DFT results

compound	space group	case	theory	remark	result
initially adsorbate-free p(2×2) asymmetric-dimer Si(100) slab with F added at an areal density of 13.5 nm⁻²	-	one impact of a neutral 15 eV Ar atom, incident along the normal, aimed at a point 0.1 Å from the highest atom, which is F, on a line that passes 0.10 Å from F 1.0 Å above the top and 1.01 Å from Si 0.2 Å below the top, slab at 0 K	PBEsol molecular dynamics	not checked against measurements; one trajectory, not a mean	kinetic energy E$_k$ of Ar after scattering from the surface 0.74 eV; ratio of outgoing to incoming kinetic energy for scattered argon 4.9 %
BaSnO3	Pm-3m	cleavage on the (110) plane, cubic perovskite structure, a cut that shares one atomic plane's atoms between the two sides, with O outermost on both sides	r2SCAN meta-GGA	this cut was chosen for its relaxed work, and a flat one may break fewer bonds; on a k-mesh that may miss the band edges	calculated energy gap E$_g$ with the separation across the cleavage plane rigidly increased by 0.15 Å 1.33 eV; calculated energy gap E$_g$ with the separation across the cleavage plane rigidly increased by 0.3 Å 1.05 eV; calculated energy gap E$_g$ with the separation across the cleavage plane rigidly increased by 0.45 Å 0.86 eV; calculated energy gap E$_g$ with the separation across the cleavage plane rigidly increased by 0.53 Å 0.79 eV; calculated energy gap E$_g$ with the separation across the cleavage plane rigidly increased by 0.6 Å 0.76 eV; calculated energy gap E$_g$ with the separation across the cleavage plane rigidly increased by 0.8 Å 0.71 eV
Ru$_2$Al$_3$	I4/mmm	vacancy-mediated Pd diffusion, starting from an Pd_Al–V_Al pair, whose minimum-energy arrangement puts Pd on the Ru sublattice	r2SCAN meta-GGA	not checked against measurements; the host rearranges differently round the pair and the lone vacancy	solute–vacancy binding energy (positive = attractive) 0.58 eV
polar orthorhombic (Pca21) Hf0.5Zr0.5O2 with Sc on 9.38% of the cation sites and P on 9.38% of the cation sites	-	stress-free, one quasi-random Hf13Zr13Sc3P3O64 cell	r2SCAN+rVV10	not checked against measurements	⟨ε$_∞$⟩ 4.66
Ca single atom on defective free-standing 1H-WS$_2$ monolayer with a seven-atom vacancy (1 W + its 6 S neighbours)	-	adsorption minimum, periodically repeated 74-atom sheet	HSE06+rVV10 on r2SCAN+rVV10 geometries	-	highest occupied eigenvalue aligned to the electrostatic vacuum potential on the atom's side -5.61 eV; lowest unoccupied level relative to vacuum on the atom side -4.95 eV
w-Zn$_{0.67}$Mg$_{0.33}$O with 12.5% Sc and 6.25% compensating vacancies on the cation sublattice	-	fully relaxed, single Zn$_{23}$Mg$_{16}$Sc$_6$O$_{48}$ SQS	HSE06 hybrid DFT	not checked against measurements	unit-cell edge length a 3.333 angstrom; unit-cell dimension along the c axis 5.046 angstrom
HfZrO$_4$ (HZO)	Pc	Mg on the Hf site paired with W on the Hf site, polar o-phase, (001) planes stacked Hf/Zr/Hf/Zr, q = +1, spin state S = 1/2, local symmetry ~C1	DD-PBE0 on HSE06 geometries	-	spin population summed over all Hf atoms -0.01 electrons; spin population summed over all Mg atoms 0.00 electrons; spin population summed over all O atoms 1.03 electrons; spin population summed over all W atoms 0.00 electrons; spin population summed over all Zr atoms -0.02 electrons
a-Si:H (10% H, H$_{12}$Si$_{108}$ cell)	-	one Xe atom, closest guest–host pair Xe···Si at 2.67 Å, in one cell's bottleneck centred 1.38 Å from the nearest atom of the glass without the guest	rev-vdW-DF2 on r2SCAN+rVV10 geometries	not checked against measurements; a learned potential made the glass; bonds of the glass change; what the saddle joins is unconfirmed; the barrier is only a lower bound for its path; another electronic state may be lower; a lower path may be missing	activation energy of permeability (peak of the lowest-barrier path across the glass, gas-phase reference) 5.92 eV; energy barrier for diffusion along the easiest path through the glass (highest point minus lowest-energy site) 5.55 eV
amorphous InGaZnO_x (In/Ga/Zn molar ratio 2/3/1)	-	O atom (neighbours Ga at 1.84 Å (which has 4 O), Ga at 1.86 Å (4 O), Zn at 2.01 Å (5 O)), pristine, quenched model 3, 1 eV broadening, energies calibrated against the measured ZnO peak	r2SCAN with a full core hole	such values missed their lab check; a learned potential made the glass	photon energy at which the O K-edge absorption cross section first reaches 0.25 Mb 532.46 eV; normalized first moment of the O K-edge XAS spectrum over 528–548 eV 538.82 eV; 1st peak energy in O K-XANES (of 3 peaks) 534.0 eV; photon energy of O K-edge absorption peak 2 of 3 537.4 eV; O K-edge photoabsorption peak location (no. 3 of 3) 544.8 eV
(0001)-oriented β-phase Si$_3$N$_4$ with surface densities of 6.0 F/nm² and 6.0 NH/nm², onto which 4.0 HF/nm² have then adsorbed	-	reaction HF(g) → HF(surface, split or whole), A = 1.50 nm² per surface cell	rev-vdW-DF2//r2SCAN+rVV10	not checked against measurements; a rebuilt layer, which a real surface needn't reach	mean energy of reaction for raising the coverage from 2.7 per nm² to this value -0.91 eV
OH⁻-induced splitting of Si(OSiH$_3$)(OH)$_2$-OSiH$_3$ (SiO$_2$ model cluster) at its Si–O bond under aqueous conditions	-	extra explicit waters: 2, etchant: 1 M, mechanism: associative	LC-ωPBE-D3(BJ)/SMD//B3LYP-D4	this method missed its lab check	G$_{rel}$ of the reactant complex (RC) at 25 °C, with the infinitely separated reactants set to zero -23.4 kJ mol⁻¹; activation free energy ΔG‡ from the isolated reactants to TS1 at 25 °C (H transfer with formation of the Si-O bond) 34.3 kJ mol⁻¹; ΔG$_{IM}$ relative to the sum of the isolated reactants (adduct intermediate, T = 25 °C) -4.2 kJ mol⁻¹; free energy of the second transition state (Si–O bond breaking) relative to the isolated reactants at 25 °C 23.2 kJ mol⁻¹; ΔG$_{PC}$ relative to isolated reactants (T = 25 °C) -18.1 kJ mol⁻¹
amorphous In-Ga-O with In:Ga = 1:2	-	Ga atom (bonded to 4 O; 2.81 Å from the defect) at an O vacancy (charge +2; the missing O was bonded to 2 In and 1 Ga; nearest metals In at 2.2 Å, In at 2.3 Å, Ga at 2.8 Å, Ga at 3.3 Å and Ga at 3.5 Å)	LAK on r2SCAN geometries	such values missed their lab check; a learned potential made the glass; includes a lasting rearrangement of the glass	⁷¹Ga NMR quadrupolar coupling parameter C_Q 29.8 MHz